First-principles data

| Crystal | Space group | Theory | Interband imaginary permittivity ε″ at 3 eV | Interband imaginary permittivity ε″ at 5 eV |
|---|---|---|---|---|
| Ag2Au3Zn2 | Immm | r²SCAN | 7.5 | 4.0 |